At the r²SCAN level, LaCoNb2N4 [Cmcm] shows a net magnetization of 0.0 μB/atom. At the r²SCAN level, Cu2TiF8 [C2/m] shows a net magnetization of 0.0 μB/atom. According to r²SCAN, Ba3Th2NpN6 [C2/m] has a net magnetization of 0.0 μB/atom. At the r²SCAN level, ZrCo2Pd [P4/mmm] shows a net magnetization of 0.5 μB/atom. According to r²SCAN, Pd14CuGa [Amm2] has a net magnetization of 0.2 μB/atom. According to r²SCAN, Sc2GaC [C2/c] has a net magnetization of 0.0 μB/atom. At the r2SCAN+rVV10 level, KPaTe2 [R-3m] shows a net magnetization of 0.0 μB/atom. At the r2SCAN+U level, CeU4O10 [R-3m] shows a net magnetization of 0.5 μB/atom.